DFT results

According to LDA, B4 In1 N4 P1 (R3m) has a density of states within about 0.2 eV of the Fermi level of 0.181 states/eV per atom.